Calculated properties

PBEsol predicts that Pt₄Al₅Si₃ in P4̄3m has a volume of 16.4 Å³/atom.

PBEsol predicts that TiNbTlC in P-6m2 has a volume of 15.2 Å³/atom.